compound & space group & case & functional & remark & result \\
\hline
amorphous HfO2 with 6.7 OH per nm² & - & reaction O-AlMe2* + H2O → O-AlMe(OH)* + CH4 (co-reactant's ligand exchange; following O-H* + AlMe3 → O-AlMe2* + CH4; the grafted Al is bonded to one O and one OH of the surface), 1.19 nm² cell & transition-state theory on HSE06-D3(BJ)//r2SCAN+rVV10 & r2SCAN+rVV10 missed its lab check on barriers; a higher saddle may lie on the way; one patch of a glass that a learned potential made; the barrier may be largely the molecule's release from another site & log10 of the rate coefficient in s⁻¹ for crossing the barrier out of the adsorbed state at 300 °C 5.0; log10 of the rate coefficient in s⁻¹ for crossing the barrier out of the adsorbed state at 400 °C 6.2 \\
orthorhombic Pd$_{2}$Lu$_{7}$Te$_{2}$ & Imm2, #44 & r2SCAN-optimized geometry with lattice parameters a < c < b & LAK + Boltzmann transport with a constant mean free path & not checked against measurements & orbital magnetoresistance with the field perpendicular to the current (three-axis average, field × mean free path = 100 T nm) 2.3 %; orbital magnetoresistance with the field perpendicular to the current (three-axis average, field × mean free path = 1000 T nm) 78 %; three-axis-averaged longitudinal orbital magnetoresistance at Bλ = 100 T·nm 1.1 %; three-axis-averaged longitudinal orbital magnetoresistance at Bλ = 1000 T·nm 32 % \\
gaseous MnCp(CO)2(PF3) & - & name: dicarbonyl(cyclopentadienyl)(trifluorophosphine)manganese & ωB97X-D3(BJ) & - & length of the shortest bond between central Mn and ligand C 1.792 angstrom; longest Mn(center)–C(ligand) distance 2.130 angstrom; interatomic distance d(Mn-P) 2.074 angstrom; angle between two Mn–C bonds 94 °; ∠C–Mn–Cp 123 °; angle C-Mn-P 92 ° \\
SiO$_{2}$(101) (α-cristobalite, 4.9 single silanols/nm²) & - & gain peak (mostly the C-O stretch of CO bonded to Ru; the lower in wavenumber of 2 such) in the infrared difference spectrum (after less before, reacting groups only, field normal to the surface, 20 cm-1 line width) of the step O-Ru(C5H5)(CO)2* + H2O → O-Ru(OH)(CO)2* + CpH (earlier: RuCpEt(CO)2 binds at O-H and loses Et as C2H6), cell area 1.6 nm² & r2SCAN+rVV10 & such values missed their lab check in r2SCAN+rVV10; the product may have lower forms & ω$_{harm}$ 2070 cm⁻¹ \\
gaseous AlC5H15N2 in the saturated vapor over solid Al2(NMe2)4(Me)2 & - & molecular crystal, P21/c, Z = 4 per primitive cell, hypothetical packing taken from the Ga analogue, ordered model of a disordered structure & r2SCAN+rVV10//rev-vdW-DF2 & the same calculation in rev-vdW-DF2 missed its lab check on differences between like compounds; melting and decomposition are ignored & mole fraction x at the 1 Torr vapor-pressure temperature 9.6e-08 \\
3C-SiC & - & substitutional yttrium on the silicon site, zero net charge, N↑ − N↓ = 1 & HSE06 & from a small supercell, whose images affect the defect strongly & d(Y–C) for the 3 closest C atoms 2.19 angstrom; Y–C bond-stretching force constant (3 nearest C neighbours) 12.2 eV/Å²; 4th shortest Y–C interatomic distance 2.21 angstrom; k$_{stretch}$(Y–C) for the 4th nearest C 10.4 eV/Å² \\
monoclinic ZrO$_{2}$ & P2$_{1}$/c, #14 & pair made of substitutional silicon on the zirconium site and substitutional germanium on the zirconium site, charge -1, spin 1/2, about C1 symmetry, nucleus: O with 1 Ge at 1.87 Å and 2 Zr at 2.09 to 2.13 Å, 1.87 Å from the atom with the most spin & r2SCAN on HSE06 geometries & this charge is never the stable one; in a test radical the isotropic part was over 25% off the all-electron value & isotropic hyperfine parameter a for ¹⁷O -19.3 MHz; ¹⁷O anisotropic hfi parameter (A∥ − a)/2 -9.62 MHz \\
InAl7N8 & Cm & Re on In's site, an ordered alloy, with the pure elements as reservoirs & rev-vdW-DF2 with HSE06 band edges & not checked against measurements & energy of defect formation with the Fermi level at the gap centre 2.34 eV; preferred defect charge q with the electron chemical potential at mid-gap 2 e \\
BaTiO$_{3}$ in the perovskite structure with 2 Nd and 2 Al substituting for Ba and Ti, respectively, per 8 f.u. & - & single SQS, zero stress, space group Cm & PBEsol & not checked against measurements & ω$_{min}$ of the optical phonons at Γ (40-atom cell, nonanalytic term excluded) 52 cm⁻¹; highest optical phonon frequency at q = 0 (40-atom cell, no non-analytical correction) 799 cm⁻¹ \\
zinc-blende GaAs & F$\bar{4}$3m, #216 & substitutional iridium on the gallium site, lowest-energy configuration for each charge state & DD-r2SCAN & the spin is unsure & isotropic elastic dipole in charge state -1 with the Fermi level at the VBM (positive for lattice expansion) -0.3 eV \\
aqueous [MoO(C3H2O4)(H2O)3] & - & octahedral, singlet, ligand bound by 2 carboxyl O; ligand, in any protonation state: malonate & B3LYP-D4/C-PCM with 12 explicit outer waters & - & average Mo–O(carboxyl) bond length 2.087 angstrom; average Mo–O(oxo) bond length 1.683 angstrom; mean Mo–O(H2O) bond length 2.237 angstrom; number of hydrogen bonds donated to outer-sphere water molecules 5; n$_{HB}$ accepted from outer-shell waters 4 \\
amorphous In-Ga-Zn oxide (In:Ga:Zn = 3:1:1) & - & O atom (bonded to 3 In; 2.80 Å from the defect) at an O vacancy (charge +2; the missing O was bonded to 4 In; nearest metals In at 2.2 Å, In at 2.4 Å, In at 2.5 Å, In at 2.8 Å and Zn at 3.3 Å) & r2SCAN & not checked against measurements; a learned potential made the glass; includes a lasting rearrangement of the glass; without the cell's charged background, about 0.2 eV higher per unit of positive charge; with the core hole its sign may differ & initial-state O 1s core-level shift (CLS) from the mean O binding energy in the defect-free film -0.63 eV; initial-state O 1s core-level binding energy shift relative to the same atom in the defect-free structure 0.29 eV \\